Compound  Space group  System  Theory  Remark  Surface energy σ [J m-2]
Ba4Ag3Mn2O4Se4  Ibam  (010) surface  r²SCAN  -  0.6
TiAsTe(011) surface  Immm, orthorhombic  -  r2SCAN+rVV10  -  0.6
Y₂Hf₂O₅Se₂(001) surface  I4/mmm, tetragonal  -  r²SCAN  -  0.3
Sc₅SbTe₄(100) surface  I4/m, tetragonal  -  r²SCAN  perhaps lowered by a distortion  0.5
Ti2Ge3  Cmce  (021) surface  r²SCAN  -  1.4
Ru2GeP  P21/m  (101) surface  r²SCAN  -  1.6
BeZnSi2As4  I-4  (110) surface  r²SCAN  -  0.9
tantalum tetraiodide(101) surface  C2/m, monoclinic  -  r2SCAN+rVV10  -  0.1